First-principles data

CoWZrSi2 in I-4m2, (110)-plane biaxial strain: -3% by HSE06 (remark: doubtful) -> volume 14.7 Å³/atom
Ba2Ge3Sn in Pmm2 by PBEsol+D3(BJ) -> volume 27.8 Å³/atom
antifluorite dimagnesium carbide, (001)-plane biaxial strain: +3% by r²SCAN -> volume 14.1 Å³/atom
ZnGePAs in R3m, under an applied pressure of 1 GPa by r²SCAN+SOC -> volume 21.1 Å³/atom
W2RuN3 in Cm by SevenNet-0 (machine-learned potential) -> volume 11.2 Å³/atom
BaCa2P2 in P-3m1 by r²SCAN -> volume 31.0 Å³/atom
B2PAs in P-4m2, under an applied pressure of 16 GPa by AM05 -> volume 11.5 Å³/atom
CuIrHf in Cmcm, (010)-plane biaxial strain: -1.6% by PBEsol -> volume 15.6 Å³/atom
Sr2AuAs in R3m by MACE-MPA-0 (machine-learned potential) -> volume 33.1 Å³/atom
Zn4HfZr in F-43m by r²SCAN+rVV10 -> volume 16.1 Å³/atom
W2NbTa3C3 in P3m1 by PET-OMat-S (machine-learned potential) -> volume 13.5 Å³/atom
WK3S4 in I-43m by PET-MAD-S 1.6 (machine-learned potential) -> volume 28.9 Å³/atom
Ru4La2Si3GeN2 in Amm2 by PBEsol -> volume 16.1 Å³/atom
Ca2SrP2 in P-3m1 by r²SCAN -> volume 28.7 Å³/atom
Al9WTi2 in Fmmm by PET-OMat-S (machine-learned potential) -> volume 15.5 Å³/atom
RbClF2 in R-3m by SevenNet-l3i5 (machine-learned potential) (remark: doubtful: it relaxed to a cell whose proportions differ from the given one's by over 8%) -> volume 24.1 Å³/atom
PbSnSeS in C2/m by HSE06 -> volume 26.9 Å³/atom
NiAu5 in P4/mmm by EAM (force field) -> volume 16.0 Å³/atom
FeGaLa6O2 in Fm-3m by PBEsol (remark: not the ground state) -> volume 23.9 Å³/atom
Mg8Cu2AlZn in P422 by r²SCAN -> volume 18.9 Å³/atom
InCs4F5 in I4 by r²SCAN-L -> volume 25.4 Å³/atom
Zn2HgCaTe4 in I-4 by r²SCAN -> volume 33.8 Å³/atom
Pd2NiTi in P4/mmm by EAM (force field) -> volume 14.8 Å³/atom
In5PAs4 in I-4m2, +1.2% biaxial strain in the (001) plane by r²SCAN -> volume 28.2 Å³/atom